First-principles data

At the DFT-r2SCAN level, SrOs2Ge2 (I4/mmm) shows a ΔEf of -0.3 eV atom⁻¹.
At the r²SCAN+rVV10 level, BaBeSn2S6 (P1, triclinic) shows a ΔEf of -1.0 eV atom⁻¹.
At the a test of r²SCAN's magnetic order (no splitting calculated) level, RbFe2S3 (Cmcm, orthorhombic) shows a HSE06-calculated average altermagnetic (AM) splitting of opposite-spin bands of 0.000 eV.
According to DFT-r2SCAN, Li4Ni2GaGe2 (P3m1, trigonal) has a ΔEf of -0.4 eV atom⁻¹.
According to r²SCAN with spin-orbit coupling, K2NiCl6 (Fm-3m) has an electronic band gap Eg at the r²SCAN+SOC level of 0.56 eV.
At the DFT-r2SCAN level, K2NaAs7 (Cc, monoclinic) shows a ΔEf of -0.4 eV atom⁻¹.
At the DFT-PBE level, Zr2Fe3Pt (R-3m, rhombohedral) shows a calculated density of 9.90 g/cm³, an energy above the convex hull of competing phases of 39 meV atom⁻¹, a cohesive energy of 5.92 eV atom⁻¹ and a N(EF) of 0.72 per eV per atom.
According to DFT-PBE, ScBe2 (Fd-3m) has a net magnetization of 0.0 μ_B/atom.
At the DFT-HSE06 level, LaTiTaO6 (P-31c, trigonal) shows a theoretical band-gap energy of 5.2 eV.
At the DFT-HSE06 level, Rb2NaLaP2 (Ibam, orthorhombic) shows a theoretical band-gap energy of 1.9 eV.
At the DFT-PBE level, elpasolite Cs2LiYCl6 (Fm-3m) shows a ΔEf of -2.2 eV atom⁻¹.
At the the RPA on the volume (on PBEsol's orbitals) level, NaN3 (R-3m) shows an equilibrium volume V0 within the random phase approximation (RPA) of 14.38 A^3/atom.
At the DFT-r2SCAN level, LuPd2Al (Pnma, orthorhombic) shows a calculated density of 9.75 g/cm³, a cohesive energy of 4.96 eV atom⁻¹ and a N(EF) of 0.562 per eV per atom.
According to DFT-PBEsol, Na2PdP (R3m, rhombohedral) (remark: metallic, and in good metals electrons carry most of the heat) has a Debye velocity vD of 2.50 km s⁻¹, a maximum speed of sound in any direction of 5.61 km s⁻¹, a lowest elastic wave velocity along any direction of 1.82 km s⁻¹, a polycrystalline acoustic impedance of 16.3 MRayl and an amorphous limit of the lattice thermal conductivity at 300 K from the Cahill model of 0.65 W/mK.
According to DFT-r2SCAN, YbOsPtB2 (C2/c, monoclinic) has a modulus of rigidity of 52 GPa and an elastic modulus (E) of 142 GPa.
At the r²SCAN+rVV10, harmonic level, thallium monochloride (P63/mmc, hexagonal) shows a min. optical phonon freq. at Γ (DFT-r2SCAN, neg. if imag.) of 39 cm-1, a highest zone-centre mode frequency from r²SCAN, neglecting LO–TO splitting of 178 cm-1, a lowest cell-doubling phonon frequency (r2SCAN, negative if imaginary) of -12 cm-1, a r2SCAN imaginary soft-mode frequency (most negative value, 0 if none) of -12 cm-1 and a highest r2SCAN phonon frequency of 185 cm-1.